According to rev-vdW-DF2 on r2SCAN+rVV10 geometries, one NH3 molecule in non-crystalline SiO2 (bottleneck of one cell, ring = 12 Si + 12 O, d(bottleneck center–nearest atom) = 2.2 Å in the unperturbed host, guest–host d_min = 2.10 Å for H···O) (remark: not checked against measurements; a learned potential made the glass; a lower path may be missing) has an overall permeation barrier along the optimal minimum-energy path (MEP) through the glass, referenced to the isolated gas species of 0.62 eV and an E_a for diffusion (highest transition state on the easiest route through the glass vs. the most stable site) of 1.36 eV.